HSE12 gives MnFe₃PtNi (space group Pmm2, orthorhombic) (under an applied pressure of 2.5 GPa) a N(E) within ~0.2 eV of E_F of 0.215 states/eV per atom, a near-E_F spin polarization of -17.09 % and a largest local spin magnetic moment μ_spin of 3.756 Bohr magnetons. MS-PBEl predicts that MoSiO2 (space group P3m1) (at 2 GPa) has a N(E) within ~0.2 eV of E_F of 0.297 states/eV per atom and a mean Fermi velocity ⟨v_F⟩ of 5.879 10⁵ m/s. PBEsol+SOC predicts that K₂TaBr₆ (space group Fm3̄m, cubic) (uniaxial strain ∥ [110]: +1.2%) has a N(E) within ~0.2 eV of E_F of 0.829 states/eV per atom. HSE predicts that Zr₇Mo (space group P4/mmm, tetragonal) has a N(E) within ~0.2 eV of E_F of 1.252 states/eV per atom. r²SCAN gives 1T-TiS₂ (+4.5% [11̄00]/[112̄0] shear strain) a N(E) within ~0.2 eV of E_F of 0.081 states/eV per atom. BEEF-vdW gives Ag₄Al (space group R3̄m, rhombohedral) a N(E) within ~0.2 eV of E_F of 0.298 states/eV per atom. r²SCAN+D3(BJ)-ATM+SOC predicts that Zr6GaP2 (space group P-62m) (-1.5% biaxial strain in the (0001) plane) has a N(E) within ~0.2 eV of E_F of 0.344 states/eV per atom, a ΔE vs. the undeformed cell of 7.292 meV per atom and an average in-plane stress (σ_xx + σ_yy)/2 (tensile > 0) of -4.067 GPa. SOGGA gives γ-TiCu (space group P4/nmm, tetragonal) (+2.25% [110]/[001] shear strain) a N(E) within ~0.2 eV of E_F of 0.598 states/eV per atom, a mean Fermi velocity ⟨v_F⟩ of 3.868 10⁵ m/s, a ΔE vs. the undeformed cell of 2.165 meV per atom and a shearing stress of 2.244 GPa. GGA-PBEsol predicts that ZrNbSi₂Bi₂ (space group P4mm, tetragonal) (uniaxial strain ∥ [001]: -1.2%) (remark: doubtful) has a N(E) within ~0.2 eV of E_F of 0.310 states/eV per atom. LDA gives TaS₂ (space group R3̄m, rhombohedral) (uniaxial strain ∥ [112̄0]: -3%) a N(E) within ~0.2 eV of E_F of 0.456 states/eV per atom, a mean Fermi velocity ⟨v_F⟩ of 5.654 10⁵ m/s, a ΔE vs. the undeformed cell of 9.927 meV per atom and a uniaxial stress (+ tensile, − compressive) of -5.670 GPa. HISS predicts that Sc₄SbTe₄ (space group C2/m, monoclinic) (+2% uniaxial deformation along [001], cell otherwise fixed) has a N(E) within ~0.2 eV of E_F of 0.256 states/eV per atom, a ΔE vs. the undeformed cell of 2.661 meV per atom and a uniaxial stress (+ tensile, − compressive) of 1.496 GPa. LDA predicts that HfAlGa2 (space group P4/mmm) has a N(E) within ~0.2 eV of E_F of 0.424 states/eV per atom and a mean Fermi velocity ⟨v_F⟩ of 7.735 10⁵ m/s. HSE gives rutile-type IrO₂ (+1.12% [100]/[001] shear strain) a N(E) within ~0.2 eV of E_F of 0.374 states/eV per atom, a ΔE vs. the undeformed cell of 0.513 meV per atom and a shearing stress of 1.413 GPa. mBEEF gives LaNiGa₃ (space group I4mm, tetragonal) (uniaxial strain ∥ [001]: +0.75%) a N(E) within ~0.2 eV of E_F of 0.481 states/eV per atom. r²SCAN predicts that ZrSc2Pt3In3 (space group Amm2) has a N(E) within ~0.2 eV of E_F of 0.521 states/eV per atom. BLYP predicts that Sr₂InBi₅ (space group I4/mmm, tetragonal) (starting from orthorhombic Fmmm) has a N(E) within ~0.2 eV of E_F of 0.613 states/eV per atom and a ΔE (vs. I4/mmm phase) of 0.00 meV per atom.